Calculated properties

V_O near the a-HfO2/a-In2O3 interface, a-In2O3 side of interface 1, d = 0.6 Å / TASK (remark: one site in one model; the glass itself may hold the carrier; includes a wider rearrangement of the stack; a lower structure may be missing; the same calculation in HSE06 missed its lab check) / transition level above valence band of amorphous In2O3 (+2/0) 1.95 eV
hydroxylated α-cristobalite SiO2(101) (single silanols, 4.9 OH/nm²), reaction O-Ge(OMe)3* + Te(SiMe3)2 → O-Ge(OMe)2(Te(SiMe3))* + SiMe3(OMe) (ligand swap with a co-reactant; following O-H* + Ge(OMe)4 → O-Ge(OMe)3* + MeOH; the grafted Ge is bonded to one O of the surface), 1.63 nm² supercell / HSE06-D3(BJ)//r2SCAN+rVV10 / calculated gap of the thin slab with its surface states (before the step) 7.11 eV / highest occupied level of the slab (before the step, relative to vacuum) -8.29 eV / lowest unoccupied level of the slab (before the step, relative to vacuum) -1.18 eV / calculated gap of the thin slab with its surface states (at the transition state) 4.73 eV / calculated gap of the thin slab with its surface states (after the step, with any gaseous product gone) 4.64 eV / highest occupied level of the slab (after the step, with any gaseous product gone, relative to vacuum) -6.27 eV
niobium disilicide (P6222, hexagonal), Cr interstitial migration / PBEsol on r2SCAN geometries (remark: not checked against measurements) / migration barrier (along [001]) 1.67 eV / migration barrier (in all three dimensions) 1.82 eV / solution energy at the highest saddle (against bulk Cr) 4.48 eV
molybdenum (Im-3m, cubic), cleavage fracture on a (100) plane decorated with Ta_Mo substitutional defects, Ta areal density 2.52 nm⁻², i.e. 1 per 4 in-plane primitive cells, uncharged cell, interlayer spacing 1.58 Å at the cut / DFT-r2SCAN (remark: may be of another magnetic state; r2SCAN probably overstates the clean faces' magnetism) / traction (at a rigid opening of 0.25 Å) 31.4 GPa / traction (at a rigid opening of 0.45 Å) 41.5 GPa / traction (at a rigid opening of 0.61 Å) 43.4 GPa / traction (at a rigid opening of 0.65 Å) 43.3 GPa / traction (at a rigid opening of 0.9 Å) 40.4 GPa / traction (at a rigid opening of 1.4 Å) 29.3 GPa